DFT-HSE06 predicts that the Mg$_{Al}$-Ca$_{Al}$ complex in wurtzite AlN (charge +1, spin 3/2, about Cs symmetry, nucleus: Mg with 4 N at 1.98 to 2.11 Å, part of the defect, 2.11 Å from the atom with the most spin) (remark: a state with opposed spins is lower; the ground state is unsure) has an e²qQ/h for ²⁵Mg of 14.5 MHz, an asymmetry of the EFG tensor of 0.33, a spin-up minus spin-down electron count in the atom's Voronoi cell of 0.006 electrons, a l = 0 projected spin population in the atom's PAW sphere of -0.002 electrons, an atomic p spin population ρ$_{p}$ (PAW sphere) of 0.001 electrons and a d-orbital spin population in the atom's PAW sphere of 0.003 electrons.